Hf3In5 (Cmmm) was studied in r2SCAN, where its magnetization M equals 0.00 Bohr magnetons per atom.

Within r2SCAN, ordered VSe0.9375S0.0625 (Fmm2) is found to have a magnetization M of 0.00 Bohr magnetons per atom.